Calculated properties

Within MACE-MPA-0 (machine-learned potential), the neutral point defect $\mathrm{Vac_{Se}}$ (next to 1 Ag and 1 Se) in CsAgSe$_4$ in No. 19 (24-atom host supercell, chemical potentials taken from the elemental phases) is found to have an E$_f$ of 0.36 eV.

the Ti$_2$Sn(001) surface in No. 139 (18.0-Å-thick slab) was studied in BEEF-vdW, where its work function Φ equals 3.66 eV.

The (110) surface of MgIrAgIn in F-43m (9.1 Å film) was studied in DFT (PBEsol), where its work function Φ equals 4.33 eV.

The point defect $\mathrm{P_{O}}$ (site 7 of 7) in CsHS$_2$O$_7$ in No. 2 (1 in every 28 substituted) was studied in vdW-DF2 (remark: doubtful), where its theoretical widest band gap in the vicinity of the Fermi level equals 2.781 eV.

Within WC, Ti$_2$MnIn in No. 123 is found to have a density of states within about 0.2 eV of the Fermi energy of 0.481 states/eV per atom and an average electron speed at the Fermi level of 2.421 10⁵ m/s.

The neutral point defect $\mathrm{N_{i}}$ in LaAl$_2$Si$_2$ in No. 164 (45-atom simulation cell) was studied in r2SCAN meta-GGA, where its maximum atomic displacement in the host lattice equals 0.292 Å.

Within HSEsol, a (010) thin film of FeCo$_2$B (about 10 Å thick, with nickel in place of the outermost cobalt) is found to have a density of states within about 0.2 eV of the Fermi energy of 0.199 states/eV per atom, a spin polarization near the Fermi level of 18.73 % and a largest on-site spin moment of 3.151 μ_B.

Within HSE06 hybrid DFT, the point defect $\mathrm{Rh_{Mn}}$ in manganese monoboride (MnB) in No. 63 (1 in every 12 substituted) is found to have a density of states within about 0.4 eV of the Fermi energy of 0.255 states/eV per atom, a spin polarization near the Fermi level of -23.12 %, a net spin magnetic moment per cell of 33.19 μ_B and a largest on-site spin moment of 3.276 μ_B.